Calculated properties

Ge(111):H, reaction SiCl2(g) + H* → SiHCl2* (insertion in a surface bond) at a surface Ge atom, 1.25 nm² simulation cell by rev-vdW-DF2//r2SCAN+rVV10 (remark: not checked against measurements) → ΔE_ads before reaction (negative if bound) -0.48 eV, energy of reaction, from isolated reactants to product -1.80 eV
CH3-terminated Si(111) (one CH3 per top-layer Si), etch step (*Si)3Si(CH3) + HBr(g) → (*Si)2SiBr(CH3) + *SiH (HBr breaking the Si-Si back bond), lateral cell size: 1.15 nm² by RPBE//r2SCAN+rVV10 (remark: not checked against measurements) → energy of adsorption before reaction (negative = favourable) 0.06 eV, ΔE_rxn from isolated reactants to product 2.21 eV